Calculated properties

formula & case & method & remark & result \\
\hline
beta-Si$_3$N$_4$ & substitutional Au impurity at the Si site ($\mathrm{Au_{Si}}$), M$_{tot}$ = 1 μ_B at q = 0, M$_{tot}$ = 0 μ_B at q = -1 & HISS & the spin is unsure & mass-weighted displacement ΔQ between charge states 0 and -1 1.93 amu^½ Å; largest shift in atomic position between the relaxed 0 and -1 charge states 0.16 Å \\
the gas-phase ion-pair formation e⁻ + MoF5(NCO) → MoF5⁺ + NCO⁻ + e⁻ & - & PBE0-D3(BJ)//ωB97X-D3(BJ) & not checked against measurements & 0 K thermochemical threshold energy 9.11 eV \\
second intermediate in the aqueous oxidation of the Si-Si bond of SiH(OH)-Si on an edge of a ten-atom cage cut from silicon and capped with H, as on a (100) face (a cluster model of silicon) by H2O2 & 3 further explicit waters, etchant at 1 mol/L, multistep oxidation; at this point: adduct & B3LYP-D4/C-PCM & - & Si–Si_LG distance (LG: leaving group) 2.455 Å \\
InGaZnO$_4$ quenched into the amorphous state at 270 K ps⁻¹ & Ga atom (bonded to 4 O; 3.62 Å from the defect) at an O vacancy (charge +2; the missing O was bonded to 3 In; nearest metals In at 2.3 Å, In at 2.5 Å, In at 2.7 Å, In at 3.2 Å and Ga at 3.5 Å) & r2SCAN & not checked against measurements; a learned potential made the glass; without the cell's charged background, about 0.2 eV higher per unit of positive charge; with the core hole its sign may differ & initial-state contribution to the Ga 1s binding energy shift from the average over Ga atoms in the defect-free film -0.02 eV; change in the atom's initial-state Ga 1s binding energy on introducing the defect -0.05 eV \\
gas-phase dissociative ionization e⁻ + HtBu-amd → (CH3)3CNHC(CH2)NC(CH3)3⁺ (rearranged) + H + 2 e⁻ & parent molecule: N,N'-di-tert-butylacetamidine & PBE0-D3(BJ)//ωB97X-D3(BJ) & - & 0 K thermochemical threshold energy 9.64 eV \\
SiOCH model surface of methylated a-SiO$_2$ (2.8 Si-CH$_3$/nm², 1.4 OH/nm²) & hexanethiol adsorbed, surface cell area 1.45 nm² & rev-vdW-DF2//r2SCAN+rVV10 & not checked against measurements; one patch of a glass that a learned potential made; the slab may have a lower form & adsorption energy of the intact molecule, negative when bound -0.82 eV \\
gaseous CrOBr3 & name: tribromooxochromium & ωB97X-D3(BJ) & - & largest ∠Br–Cr–O 114 degrees \\
Zn/Ti co-substituted wurtzite AlN with cation-site fractions of 16.7% Zn and 16.7% Ti & film orientation (0001), -2% biaxial strain, Al$_{32}$Zn$_8$Ti$_8$N$_{48}$ simulation cell, one quasi-random structure & r2SCAN & the same calculation in r2SCAN+rVV10 missed its lab check & ε$_∞$ perpendicular to c 5.26; extraordinary component of the high-frequency dielectric tensor, E ∥ c 5.55 \\